First-principles data

HISS predicts that a Ge dangling bond (backed by two Ge and one O) with added Cl near the interface of Al2O3 on Ge(001) (0.2 Å into the Ge from interface 2, the lower (001) face of Ge against Al2O3) (remark: one site in one model; the site was built around H, so may be tight; a lower structure may be missing; not checked against measurements) has an energy change on passivation, with atoms exchanged with Cl2 molecules and the Fermi level at the centre of the germanium band gap (negative if energy is released) of -0.74 eV and a passivation energy with HCl, releasing 1/2 H2 (negative if exothermic, Fermi level at Ge midgap) of 0.28 eV.
r²SCAN gives an N vacancy with added Cl near the interface of Si2N2O on Si(001) (0.2 Å into the Si from interface 1) (remark: one site in one model; not checked against measurements) an energy change on passivation, with atoms exchanged with Cl2 molecules and the Fermi level at the centre of the silicon band gap (negative if energy is released) of -0.79 eV and a passivation energy with HCl, releasing 1/2 H2 (negative if exothermic, Fermi level at Si midgap) of 0.18 eV.
HSE06 gives a Si dangling bond (backed by three C) with added Cl near the interface of nitrided SiO2 on the polar faces of 4H-SiC (interface 1, nitrided SiO2 against the Si face ((0001)) of 4H-SiC, 0.7 Å into the 4H-SiC) (remark: one site in one model; the site was built around H, so may be tight; a lower structure may be missing; not checked against measurements) a ΔE_rxn of passivation by atom exchange with molecular Cl2 (< 0 if exothermic, mid-gap Fermi level in 4H-SiC) of -2.84 eV and a ΔE_pass for HCl → 1/2 H2 passivation (exothermic < 0), EF at midgap of 4H-SiC of -1.86 eV.
r2SCAN+rVV10 predicts that an S vacancy plus Cl close to the interface between amorphous SiO2 and a MoS2 monolayer (1.5 Å from interface 1 in monolayer MoS2) (remark: one site in one model; not checked against measurements) has a ΔE of passivation with a Cl2 molecular reference at EF = E_midgap(1L MoS2), negative = exothermic of -2.37 eV and a passivation reaction energy (negative if exothermic) from HCl, releasing 1/2 H2 (Fermi level at mid-gap of monolayer MoS2) of -1.41 eV.
r²SCAN gives an O vacancy with added Cl near the interface of orthorhombic HfO2(100) on amorphous SiO2 (0.3 Å into the orthorhombic HfO2 from interface 1) (remark: one site in one model; includes a wider rearrangement of the stack; not checked against measurements) a passivation energy referenced to molecular Cl2, negative when exothermic, with EF at mid-gap of orthorhombic HfO2 of -1.45 eV and a passivation reaction energy (negative if exothermic) from HCl, releasing 1/2 H2 (Fermi level at mid-gap of orthorhombic HfO2) of -0.48 eV.